DFT results

With transition-state theory on rev-vdW-DF2//r2SCAN+rVV10, we obtain for the reaction O-H* + MoO2Cl2 → O-MoO2Cl* + HCl at a full inhibitor layer of pyridine (bound by pyridine → pyridine*; 0.9 per nm²) on amorphous Al2O3 with 7.2 OH per nm² (1.11 nm² cell, gas at 10 Pa) (remark: not checked against measurements; one patch of a glass that a learned potential made; the slab has a lower form; with estimated vibrations) a base-10 logarithm of the per-site net rate in s⁻¹ at 250 °C, assuming no competing reactions of 4.2, a base-10 logarithm of the per-site net rate in s⁻¹ at 400 °C, assuming no competing reactions of 4.0 and a base-10 logarithm of the per-site net rate in s⁻¹ at 550 °C, assuming no competing reactions of 3.6.
With transition-state theory on rev-vdW-DF2//r2SCAN+rVV10, we obtain for the reaction O-[C3H9Si]* + Ru(EtCp)2 → O-Ru(EtCp)* + [C3H9Si]EtCp (Ru(EtCp)2 = bis(ethylcyclopentadienyl)ruthenium) at a full inhibitor layer of (dimethylamino)trimethylsilane (bound by SiMe3(NMe2) + H* → SiC3H9* + C2H7N; 2.8 per nm²) on amorphous SiO2 with 4.1 OH per nm² (1.45 nm² cell, gas at 10 Pa) (remark: not checked against measurements; from a constrained structure, not a true saddle; one patch of a glass that a learned potential made; the final products' energy is unknown; the slab has a lower form; with estimated vibrations) a base-10 logarithm of the per-site net rate in s⁻¹ at 150 °C, assuming no competing reactions of -55.9, a base-10 logarithm of the per-site net rate in s⁻¹ at 250 °C, assuming no competing reactions of -45.8 and a base-10 logarithm of the per-site net rate in s⁻¹ at 350 °C, assuming no competing reactions of -39.0.
Calculations on the reaction Hf(OiPr)4 → C12H27HfO4* + H* (by C-H scission; Hf(OiPr)4 = tetraisopropoxohafnium) at a full inhibitor layer of butanethiol (bound by BuSH → C4H9S* + ½ H2; 6.1 per nm²) on bare Cu(111) (1.48 nm² cell, gas at 10 Pa) with transition-state theory on r2SCAN+rVV10 (remark: not checked against measurements; a surface atom is drawn up, over an unknown barrier; from a constrained structure, not a true saddle; the final products' energy is unknown; with estimated vibrations) yield a base-10 logarithm of the per-site net rate in s⁻¹ at 150 °C, assuming no competing reactions of -39.5, a base-10 logarithm of the per-site net rate in s⁻¹ at 250 °C, assuming no competing reactions of -32.8 and a base-10 logarithm of the per-site net rate in s⁻¹ at 350 °C, assuming no competing reactions of -28.2.
Calculations on the reaction Ru(chd)(CO)3 → Ru(chd)(CO)3* (between the inhibitors; Ru(chd)(CO)3 = tricarbonyl(1,3-cyclohexadiene)ruthenium) at a full inhibitor layer of 3-hexyne (bound by hexyne → C6H9* + ½ H2; 3.2 per nm²), less one molecule per cell, on clean Ru(0001) (1.57 nm² cell, gas at 10 Pa) with transition-state theory on r2SCAN+rVV10 (remark: not checked against measurements; from a constrained structure, not a true saddle; other bonds change too; the inhibitors move aside, over an unknown barrier; the top may be a constrained point on the way into the layer; with estimated vibrations) yield a base-10 logarithm of the per-site net rate in s⁻¹ at 150 °C, assuming no competing reactions of -1.3, a base-10 logarithm of the per-site net rate in s⁻¹ at 250 °C, assuming no competing reactions of -1.8 and a base-10 logarithm of the per-site net rate in s⁻¹ at 350 °C, assuming no competing reactions of -2.0.
Calculations on the reaction Si2Cl6 → Si2Cl6* (between the inhibitors) at a full inhibitor layer of (dimethylamino)trimethylsilane (bound by SiMe3(NMe2) → SiC5H14N* + ½ H2; 2.0 per nm²) on clean W(110) (1.48 nm² cell, gas at 10 Pa) with transition-state theory on r2SCAN+rVV10 (remark: not checked against measurements; from a constrained structure, not a true saddle; other bonds change too; the inhibitors move aside, over an unknown barrier; the top may be a constrained point on the way into the layer; with estimated vibrations) yield a base-10 logarithm of the per-site net rate in s⁻¹ at 250 °C, assuming no competing reactions of -9.4, a base-10 logarithm of the per-site net rate in s⁻¹ at 400 °C, assuming no competing reactions of -7.5 and a base-10 logarithm of the per-site net rate in s⁻¹ at 550 °C, assuming no competing reactions of -6.3.
With transition-state theory on HSE06-D3(BJ)//r2SCAN+rVV10, we obtain for the reaction MoCl5 → MoCl4* + Cl* on amorphous HfO2 with 6.7 OH per nm² (1.19 nm² cell, gas at 10 Pa) (remark: r2SCAN+rVV10 missed its lab check on sticking probabilities; includes a rearrangement of the surface; one patch of a glass that a learned potential made; other bonds change too) a base-10 logarithm of the per-site net rate in s⁻¹ at 150 °C, assuming no competing reactions of 4.2, a base-10 logarithm of the per-site net rate in s⁻¹ at 250 °C, assuming no competing reactions of 4.1, a base-10 logarithm of the per-site net rate in s⁻¹ at 350 °C, assuming no competing reactions of 4.1 and a base-10 logarithm of the per-site net rate in s⁻¹ at 450 °C, assuming no competing reactions of 4.1.
Calculations on the reaction aniline → NHPh* + H* (by N-H scission, opening one of the surface's Si-Si bonds) on H/Si(110) (1 H on each first-layer Si) (1.25 nm² cell, gas at 10 Pa) with transition-state theory on ωB97M-V//r2SCAN+rVV10 (remark: r2SCAN+rVV10 missed its lab check on sticking probabilities; the product can fall back, so it assumes a further step that takes 1 s) yield a base-10 logarithm of the per-site net rate in s⁻¹ at 150 °C, assuming no competing reactions of -13.7, a base-10 logarithm of the per-site net rate in s⁻¹ at 250 °C, assuming no competing reactions of -11.5, a base-10 logarithm of the per-site net rate in s⁻¹ at 350 °C, assuming no competing reactions of -11.4 and a base-10 logarithm of the per-site net rate in s⁻¹ at 450 °C, assuming no competing reactions of -11.6.
With transition-state theory on ωB97M-V//r2SCAN+rVV10, we obtain for the reaction [C2H3O2]* + Mo(PhEt)2 → [C2H3O2]Mo(PhEt)* + PhEt (Mo(PhEt)2 = bis(ethylbenzene)molybdenum) at a full inhibitor layer of acetic acid (bound by AcOH + NH2* → C2H3O2* + NH3; 4.3 per nm²), less one molecule per cell, on amorphous Si₃N₄, surface groups: 4.3 NH₂/nm² + 4.3 NH/nm² (1.16 nm² cell, gas at 10 Pa) (remark: not checked against measurements; from a constrained structure, not a true saddle; its edge-sharing tetrahedra may be unusually reactive; one patch of a glass that a learned potential made; the constraint may raise the top; the slab has a lower form; with estimated vibrations) a base-10 logarithm of the per-site net rate in s⁻¹ at 150 °C, assuming no competing reactions of -15.9, a base-10 logarithm of the per-site net rate in s⁻¹ at 250 °C, assuming no competing reactions of -13.3 and a base-10 logarithm of the per-site net rate in s⁻¹ at 350 °C, assuming no competing reactions of -11.6.
Calculations on the reaction [C5H7O2]* + Mo(CO)6 → [C5H7O2]Mo(CO)5* + CO at a full inhibitor layer of acetylacetone (enol) (bound by Hacac → C5H7O2* + ½ H2; 3.3 per nm²) on bare Mo(110) (1.54 nm² cell, gas at 10 Pa) with transition-state theory on optB88-vdW//r2SCAN+rVV10 (remark: not checked against measurements; an unconfirmed saddle; with estimated vibrations) yield a base-10 logarithm of the per-site net rate in s⁻¹ at 150 °C, assuming no competing reactions of -21.4, a base-10 logarithm of the per-site net rate in s⁻¹ at 250 °C, assuming no competing reactions of -18.0 and a base-10 logarithm of the per-site net rate in s⁻¹ at 350 °C, assuming no competing reactions of -15.6.
Calculations on the reaction Mo(NtBu)2(NMe2)2 → Mo(NtBu)2(NMe2)* + NMe2* (Mo(NtBu)2(NMe2)2 = bis(tert-butylimido)bis(dimethylamido)molybdenum) at a full inhibitor layer of ethanol (bound by EtOH → C2H5O* + ½ H2; 6.7 per nm²), less one molecule per cell, on pristine (100) surface of TiN (1.78 nm² cell, gas at 10 Pa) with transition-state theory on r2SCAN+rVV10 (remark: not checked against measurements; a product has no bond to the surface, and might desorb; the product can fall back, so it assumes a further step that takes 1 s; with estimated vibrations) yield a base-10 logarithm of the per-site net rate in s⁻¹ at 150 °C, assuming no competing reactions of -23.4, a base-10 logarithm of the per-site net rate in s⁻¹ at 250 °C, assuming no competing reactions of -22.6 and a base-10 logarithm of the per-site net rate in s⁻¹ at 350 °C, assuming no competing reactions of -22.0.